{"formula": "Si0.5Ge0.5(100)-(2×1), with one Cl on each dimer atom", "case": "reaction Cl* + GeH4 → H* + GeH3Cl, 1.22 nm² cell", "xc": "r²SCAN+rVV10", "remark": "one random arrangement of the alloy", "length of the new H-Ge bond in the product [Å]": 1.53}